{"compound": "ordered Si₆Sn₀.₅Ge₀.₅C₅", "space_group": "Amm2, no. 38", "method": "DFT-r2SCAN", "density of states within about 0.4 eV of the Fermi level [states/eV per atom]": 0.061, "energy of mixing from Si6C5Ge and Si6C5Sn in the Pmm2 structure [meV/atom]": 2.562}
{"compound": "La₂BiGaBr₃", "space_group": "P4/mmm, no. 123", "method": "DFT-PBEsol", "density of states within about 0.4 eV of the Fermi level [states/eV per atom]": 0.529}
{"compound": "ThRhSi₃", "space_group": "I4mm, no. 107", "method": "optB88-vdW", "density of states within about 0.4 eV of the Fermi level [states/eV per atom]": 0.374}
{"compound": "TaMnAl10", "space_group": "P312", "method": "DFT-PBE", "density of states within about 0.4 eV of the Fermi level [states/eV per atom]": 0.285}
{"compound": "ScTaGa₂As₂", "space_group": "F222, no. 22", "method": "DFT-PBEsol", "density of states within about 0.4 eV of the Fermi level [states/eV per atom]": 0.427}
{"compound": "CaAsP2", "space_group": "C2/m", "method": "DFT (LDA)", "density of states within about 0.4 eV of the Fermi level [states/eV per atom]": 0.093}
{"compound": "Zr3CN2", "space_group": "P-3m1", "system": "Sc substituting for Zr (next to 6 N), 1 in 12", "method": "DFT-PBEsol", "density of states within about 0.4 eV of the Fermi level [states/eV per atom]": 0.263}
{"compound": "ZrTiVN₃", "space_group": "P3̄m1, no. 164", "system": "S_N (next to 6 Zr), x_S = 16.7%", "method": "DFT-r2SCAN", "density of states within about 0.4 eV of the Fermi level [states/eV per atom]": 0.629}